Simulation summary

compound	space group	theory	mean atomic volume [A^3/atom]
Li2ZnSnTe4	I-42m	r2SCAN+D3(BJ)-ATM	30.6